Simulation summary

Crystal & Case & Functional & Remark & Result \\
\hline
a free-standing (112) film of 8 cation layers cut from tetragonal (P42/nmc) HfO2 & indexed on a 3.6 × 3.6 × 5.2 Å cell, with 3 H2O taken up on each face per 36 Å² cell & one-shot HSE06 on r2SCAN+rVV10 orbitals and geometries & the same calculation in r2SCAN+rVV10 missed its lab check; the bare film is only metastable; it may have no barrier to the lower form; only metastable & energy change from the bare film (per H2O taken up, negative if favorable) -1.427 eV \\
theta-Al₂O₃ & nitrogen on the oxygen site paired with nitrogen on the oxygen site (N_O–N_O), charge +1, spin 1/2, on the O site with 3 Al at a mean 1.79 Å and the O site with 3 Al at a mean 1.79 Å, about C2h symmetry, nucleus: N with 1 N at 1.39 Å and 3 Al at 1.99 to 2.04 Å, part of the defect and with the most spin, mean of 2 alike & DFT-HSE06 & this charge is never the stable one & isotropic ¹⁴N hyperfine coupling a 10.5 MHz; axial ¹⁴N hyperfine coupling b (A∥ = a + 2b) 21.4 MHz; quadrupole coupling eQVzz/h of ¹⁴N -4.64 MHz; field-gradient asymmetry η 0.52; net spin on the atom (in its Voronoi cell) 0.396 electrons; net s spin on the atom (in its PAW sphere) 0.009 electrons \\
reactant complex of the protolysis reaction MoOF₄ + (CH₃)₂NNH₂ → MoO(CH₃N(CH₃)NH)F₃ + HF in the gas phase & singlet state & ωB97M-V//ωB97X-D3(BJ) & not checked against measurements & enthalpy at 298 K relative to the separated reactants -98.2 kJ/mol \\
Br-exchanged Ge(111):H (one H per top Ge atom) with 7.2 H per nm² converted to Br & removal of one surface atom as GeBr4(g), A = 1.25 nm² per surface cell & rev-vdW-DF2//r2SCAN+rVV10 & not checked against measurements; an upper bound & removal energy (at the easiest site found, with any ligands taken from the surface) 3.98 eV \\